Simulation summary

formula & space group & system & functional & remark & result \\
\hline
gaseous Mo(CO)2(PH3)⁺ & - & doublet, cation of: dicarbonyl(phosphine)molybdenum & ωB97X-D3(BJ) & a ground state's spin is unsure & ZPVE 1.211 eV \\
Cr–Ni pair (neutral atoms, isolated) & - & lowest electronic state found, relative to the separate atoms & scalar-relativistic LDA & not checked against measurements & V(r = 0.25 Å) 7329.0 eV; V(r = 0.3 Å) 4711.5 eV; V(r = 0.35 Å) 3198.7 eV; V(r = 0.4 Å) 2271.1 eV; V(r = 0.45 Å) 1597.0 eV; V(r = 0.5 Å) 1112.3 eV \\
amorphous In-Ga-Zn oxide (In:Ga:Zn = 2:3:1) & - & Ga atom (bonded to 5 O; 2.78 Å from the defect) at interstitial H (charge +1; as a hydroxyl; nearest metals Ga at 2.4 Å, Ga at 2.5 Å, Ga at 2.8 Å, Ga at 2.8 Å and In at 3.2 Å) & r2SCAN & not checked against measurements; a learned potential made the glass; without the cell's charged background, about 0.2 eV higher per unit of positive charge; with the core hole its sign may differ & initial-state chemical shift of the Ga 1s binding energy from its mean in the defect-free film 0.15 eV; initial-state Ga 1s core-level binding energy shift relative to the same atom in the defect-free structure 0.17 eV \\
low-density a-InGaZnO4 model with ρ = 5.24 g·cm⁻³ & - & O atom (bonded to 1 In, 1 Ga and 2 Zn; 2.95 Å from the defect) at an O vacancy (charge 0; the missing O was bonded to 2 Ga and 1 Zn; nearest metals Zn at 1.4 Å, Ga at 1.7 Å, Ga at 2.8 Å, Ga at 3.6 Å and In at 3.7 Å) & r2SCAN & such values missed their lab check; a learned potential made the glass & oxygen-17 quadrupolar coupling C_Q 2.70 MHz; quadrupole asymmetry parameter η 0.70 \\
the reaction Ru(cymene)(chd)* + O* → Ru(chd)* + cyclo[C(CH(CH3)2)CHCHC(CH3)(O)CHCH]* on Ru(10-15) & - & chd: 1,3-cyclohexadiene, cymene: p-cymene & optB88-vdW//rev-vdW-DF2 & the same calculation in rev-vdW-DF2 missed its lab check; the barrier may be far too high, as the path may not begin at the reactant's lowest pose & activation energy relative to the separately adsorbed reactants 2.87 eV \\
Lu replacing Al at the 180° (11-20) DW in wurtzite-phase AlN & - & the armchair inversion boundary, charge 0, one defect per 107 Å² of wall & r2SCAN on r2SCAN+rVV10 geometries & not checked against measurements & binding energy of the defect to the domain wall, positive for attraction 0.026 eV; absolute value of the defect energy difference between the two domains 0.000 eV \\
gas-phase reaction [Y(SiH3)3]2 → 2 Y(SiH3)3 & - & - & a collision-limit estimate on r2SCAN-D4//PBE0-D3(BJ) & not checked against measurements & log10(k∞,max/s⁻¹) at 200 °C -17.1; log10(k∞,max/s⁻¹) at 300 °C -10.2; log10(k∞,max/s⁻¹) at 400 °C -5.3 \\
the aqueous cleavage of the Si-O bond of Si(OSi(OH)3)2F-OSi(OH)3 (a cluster model of SiO2) by H3PO4 & - & 3 further explicit waters, etchant at 1 mol/L, associative path & PBE0-D3(BJ)/SMD//B3LYP-D4 & this method missed its lab check & ΔG(separated reactants → reactant complex) at 25 °C -13.6 kJ mol⁻¹; ΔG of TS1 for Si-O bond formation at 25 °C with respect to the separate reactants 42.3 kJ mol⁻¹; Gibbs free energy of the intermediate (adduct) relative to the separated reactants at 25 °C 38.3 kJ mol⁻¹; G(TS2) − G(separated reactants) for Si–O bond breaking with H transfer at 25 °C 63.4 kJ mol⁻¹; relative free energy of the product complex (PC) at 25 °C, with the sum of the isolated reactants set to zero 12.9 kJ mol⁻¹ \\
Ag_4/TaC(100) (clean surface) & - & unreacted with the surface & RPBE & the same calculation in r2SCAN+rVV10 missed its lab check & energy of the heaped or upright form less the flat-lying form 0.37 eV \\
the aqueous conversion of [Ca(C5H7O2)(H2O)5]⁺ (pentagonal bipyramidal, singlet, ligand bound by 2 carbonyl O) to [Ca(C5H7O2)(H2O)4]⁺ (octahedral, singlet, ligand bound by 2 carbonyl O) & - & balanced by liquid water; ligand, in any protonation state: acetylacetonate & r2SCAN-D4/SMD//B3LYP-D4 with no outer waters & not checked against measurements & standard Gibbs energy change (ΔG°, 25 °C) 10.1 kJ mol⁻¹ \\
gas-phase abstraction Ru(cymene)(tmm) + H → Ru(cyclo[C(CH(CH2)(CH3))CHCHC(CH3)CHCH])(tmm) + H2 & - & cymene: p-cymene, tmm: trimethylenemethane & PW6B95-D3(BJ)//ωB97X-D3(BJ) & the same calculation in ωB97M-V missed its lab check on activation energies & activation enthalpy at 298 K relative to the separated reactants on the doublet surface 29.2 kJ mol⁻¹ \\
a free-standing (-101) film of 8 cation layers cut from monoclinic (P21/c) ZrO2 & - & at -3% biaxial strain, bare & one-shot HSE06 on r2SCAN+rVV10 orbitals and geometries & this method missed its lab check; the k-mesh can miss a band edge & ionisation energy I from bulk E_v (mean of top and bottom faces) 7.55 eV \\
gas-phase reaction AlF2I → AlFI + F & - & - & a collision-limit estimate on CCSD(T)//PBE0-D3(BJ) with Lindemann falloff & not checked against measurements & decadic logarithm of the maximum rate coefficient in s⁻¹ at 300 °C in 100 Pa of N2 -43.7 \\
gaseous Nb(NH2)3 & - & name: triamidoniobium & ωB97M-V//ωB97X-D3(BJ) & not checked against measurements; a ground state's spin is unsure & adiabatic EA 0.14 eV; first VDE of the corresponding monoanion 0.69 eV \\
bare GaAs(111)B-(2×2) & - & reaction H2(g) → H* + H* (dissociative adsorption) at two atoms of one trimer (bare As and bare As), 1.66 nm² cell & r2SCAN+rVV10 & - & distance between H and As at the transition state, the shorter of two bonds the reaction forms 2.25 Å; TS bond distance H-As, longer of the two bonds formed in the reaction 2.41 Å; TS bond length of the H–H bond that is cleaved 0.79 Å; lower bound on the imaginary frequency of the transition state 360 cm-1 \\
Cl-for-O substitution in amorphous In-Zn oxide with 1 In to every 1 Zn & - & at an O site originally bonded to In at 2.08 Å, In at 2.12 Å, In at 2.15 Å & r2SCAN & a learned potential made the glass; not checked against measurements; one site in one model; may include the glass's own relaxation; includes a lasting rearrangement of the glass; in a larger cell the conduction band may take its electrons & (1+/1-) defect level below the bottom of the conduction band -0.73 eV \\
gas-phase DEA reaction WOBr + e⁻ → WO + Br⁻ & - & - & PBE0-D3(BJ)//ωB97X-D3(BJ) & not checked against measurements; a ground state's spin is unsure & 0 K thermochemical limit for the reaction 0.83 eV \\
the product complex of the gas-phase ligand exchange MoO2Br2 + AlH(CH3)2 → MoH(O)2Br + Al(CH3)2Br & - & singlet & ωB97X-D3(BJ) & - & entropy change from the isolated reactants at 298 K and 1 bar -175.8 J/(mol K); O–Al distance for the extra bond between the two reactants 1.82 Å; Mayer bond index of the additional O–Al bond joining the two reactants 0.69; Hirshfeld partial charge summed over the first reactant's atoms -0.03 e \\
zinc-blende SiGe & F-43m & interstitial B, an ordered alloy, net spin 1 μB at charge 0 and 0 μB at charge -1, in a metastable form at charge -1 & r2SCAN & one charge is never the lowest (negative U); a lower electronic state was found; such values missed their lab check & photoluminescence linewidth at 0 K for recombination of a valence-band hole with the defect in charge state -1 0.11 eV \\
a shorted capacitor of wurtzite Al0.67Sc0.33N (0001) between Al(111) electrodes & - & 8 cation planes thick, ordered alloy with zigzag chains of the rarer cation, fcc Al strained to fit the film, abrupt single-domain model, with 1/3 O added for each outermost cation at its top interface, polarized toward the top interface & PBEsol on r2SCAN+rVV10 geometries & not checked against measurements; an electrode reconstructed; an electrode reconstructed in the reference capacitor & change in the top electron barrier on going from the stoichiometric to the off-stoichiometric interface -0.31 eV \\
amorphous In-Ga-Zn oxide (In:Ga:Zn = 5:1:6) & - & O atom (neighbours Zn at 2.00 Å (which has 3 O), In at 2.11 Å (5 O), Zn at 2.17 Å (5 O), In at 2.31 Å (6 O); 2.94 Å from the defect) at an O vacancy (charge +1; the missing O was bonded to 4 Zn; nearest metals Zn at 1.8 Å, Zn at 1.8 Å, Zn at 1.9 Å, Zn at 2.1 Å and Ga at 3.4 Å) & HSE06 on r2SCAN geometries & a learned potential made the glass; it may ionize in a larger cell; this form is never the stable one in HSE06 & integrated s spin density within the atom's PAW sphere 0.005 electrons; p-projected spin density integrated over the atomic PAW sphere 0.032 electrons \\
Si–N bond cleavage by F⁻ in the silicon nitride cluster model Si(NH2)2(OH)-NH2 in aqueous solution & - & 3 further explicit waters, etchant at 1 mol/L, associative path & DLPNO-CCSD(T)/CBS//B3LYP-D4 plus ωB97M-V/SMD solvation & this method missed its lab check & relative free energy of the product complex (PC) at 25 °C, with the sum of the isolated reactants set to zero -4.7 kJ mol⁻¹ \\
atomic O overlayer on Ni-terminated δ-Ni2Si(100), with axes b < a < c & - & 1.05 nm² cell & optB88-vdW//rev-vdW-DF2 & not checked against measurements; the surface itself rearranges; at best metastable in rev-vdW-DF2; may be far too high, as forms that rebuild the surface were set aside & mean reaction energy per adsorbate for forming the adlayer from O2(g), at 11.5 nm⁻² -2.56 eV; mean reaction energy per adsorbate for forming the adlayer from O2(g), at 15.3 nm⁻² -2.40 eV \\
polar orthorhombic (Pca21) HfO2 with Al on 6.25% of the cation sites and compensating vacancies on 1.56% of the O sites & - & (001) film at -3% biaxial strain, one quasi-random Hf30Al2O63 cell, uniform polarization reversal with the polar and spacer layers swapping roles & r2SCAN+rVV10 & not checked against measurements & activation barrier for ferroelectric switching 73.7 meV per formula unit; end-point energy difference of the switching path (final minus initial) at fixed dopant arrangement 35.8 meV per formula unit; spontaneous polarization P_s (half the switched charge along c) 54.1 μC/cm² \\